Calculations on Y2Sc4In2PN (No. 139) with r2SCAN+D3(BJ)-ATM (remark: doubtful: the cell and its end members may not have kept one structure) yield an enthalpy of mixing ΔH_mix from the P4/mmm end members YSc2InN and YSc2InP of -6.973 meV per atom.